Formula  Space group  Case  Theory  Result
(100)-oriented ZnNi₈Ir₂ surface  C2/m  12.2 Å slab  BEEF-vdW  average DOS within approximately ±0.2 eV of the Fermi level 1.463 states/eV per atom; spin polarization near the Fermi level -35.79 %; maximum atom-resolved spin moment 1.030 μ_B
(110)-oriented PtRu surface  P4/nmm  3.8 Å slab  BEEF-vdW  average DOS within approximately ±0.2 eV of the Fermi level 1.536 states/eV per atom
(001)-oriented Ni₂Mo surface  I4/mmm  16.1 Å slab  vdW-DF3-opt1  average DOS within approximately ±0.2 eV of the Fermi level 1.033 states/eV per atom
copper germanide (Cu₃Ge)  P6₃/mmc  -  PBEsol+D3(BJ)  average DOS within approximately ±0.2 eV of the Fermi level 0.278 states/eV per atom